Calculated properties

Ba3IrO6 (C2/m) (-1.2% biaxial strain in the (010) plane) was studied in HSE06, where its calculated band gap equals 1.7 eV.
ReSTe (#216) was studied in HSE06, where its calculated band gap equals 0.6 eV.